Formula & Symmetry & Functional & Result \\
\hline
HfSi2N4 & R3m & DFT-PBEsol & volumetric mass density 6.813 g/cm3; average nearest-neighbor distance ⟨dNN⟩ 1.864 Å; unit cell dimension a 5.737 Å; first-shell ⟨d⟩ at the Hf site 2.080 Å \\
SnPtTe4 & P-3m1 & rVV10 & volumetric mass density 7.750 g/cm3; average nearest-neighbor distance ⟨dNN⟩ 2.913 Å; unit cell dimension a 4.207 Å; lattice constant c 11.52 Å; Te-site bond length averaged over the 3 nearest neighbours 2.913 Å \\